Crystal	System	Functional	Remark	Result
lone K atom on free-standing graphene with a V3 trivacancy	-	HSE06+rVV10 on r2SCAN+rVV10 geometries	the same calculation in r2SCAN+rVV10 missed its lab check	binding energy (at its deepest site, against the free atom, positive if bound) 2.78 eV; energy relative to the free atom (at the transition state for passing through) 1.82 eV; energy relative to an adatom on the pristine sheet (at its deepest site) -1.45 eV; energy relative to an adatom on the pristine sheet (at the transition state for passing through) 3.16 eV
clean Mo(110) surface	reaction Mo(CO)6 → Mo(CO)5* + CO* at a full inhibitor layer of trimethylamine (bound by NMe3 → C3H8N* + ½ H2; 3.3 per nm²), less one molecule per cell,, lateral cell area 1.54 nm², under 10 Pa of gas	transition-state theory on optB88-vdW//r2SCAN+rVV10	not checked against measurements; from a constrained structure, not a true saddle; the inhibitors move aside, over an unknown barrier; with estimated vibrations	log10 of the reverse rate constant in s⁻¹ (250 °C) 9.0; log10 of the reaction probability per collision (250 °C) 0.0
an isolated pair of neutral As and Lu atoms	lowest electronic state found	scalar-relativistic r2SCAN	-	highest occupied orbital energy (1.4 Å apart) -4.15 eV; highest occupied orbital energy (1.5 Å apart) -4.20 eV; highest occupied orbital energy (1.6 Å apart) -4.29 eV; highest occupied orbital energy (1.8 Å apart) -4.41 eV; highest occupied orbital energy (2 Å apart) -4.76 eV; highest occupied orbital energy (2.2 Å apart) -4.61 eV
subsurface O_i beneath Al/Ir-terminated IrAl(110)	weakest-bound O at 5.9 atoms/nm² (3/cell), most stable subsurface site at depth ≤ 2.15 Å, others still adsorbed	r2SCAN+rVV10 on rescaled rev-vdW-DF2 geometries	the same calculation in rev-vdW-DF2 missed its lab check on pure metals; metastable, as a structure with another adatom moved lies lower	energy relative to O on the surface 2.80 eV
the gas-phase reaction Al(CH3)I2 → Al(CH3)I + I	-	a collision-limit estimate on ωB97M-V//PBE0-D3(BJ) with Lindemann falloff	not checked against measurements	log10 of an upper bound on the rate constant in s⁻¹ (300 °C, in 100 Pa of N2) -13.7
amorphous indium zinc oxide with an atomic In:Zn ratio of 5:1	O atom (bonded to 3 In; 2.98 Å from the defect) at an O vacancy holding one H (charge +1; as H on metal; the missing O was bonded to 1 In and 2 Zn; nearest metals In at 1.8 Å, Zn at 2.1 Å, Zn at 2.7 Å, In at 3.6 Å and In at 3.6 Å)	DFT (r2SCAN)	not checked against measurements; a learned potential made the glass; without the cell's charged background, about 0.2 eV higher per unit of positive charge; with the core hole its sign may differ	initial-state O 1s binding-energy shift (relative to its element's mean in the defect-free film) 0.11 eV; initial-state O 1s binding-energy shift (relative to the same atom without the defect) 0.23 eV
CH3CH adsorbed on the (110) facet of Mo5Si3 with Si as the terminating layer	-	optB88-vdW//rev-vdW-DF2	the same calculation in rev-vdW-DF2 missed its lab check	formation energy (against CH4(g) and H2(g)) 1.16 eV
amorphous indium gallium zinc oxide with an atomic ratio of In:Ga:Zn = 5:1:6	In atom (with a share of the trapped electrons; neighbours O at 2.06, 2.13, 2.25 and 2.27 Å; nearest metal Zn at 3.18 Å; 1.96 Å from the defect) at an O vacancy holding one H (charge -1; as H on metal; the missing O was bonded to 1 In, 1 Ga and 1 Zn; nearest metals In at 1.7 Å, In at 2.0 Å, In at 2.3 Å, Zn at 2.3 Å and Zn at 3.7 Å)	DFT (r2SCAN)	a learned potential made the glass; the structure isn't a minimum in HSE06; metals trap two of the electrons, and in HSE06 such forms are almost never as stable as charge +1	gain of s electrons in the atom's sphere (relative to the same atom without the defect) 0.06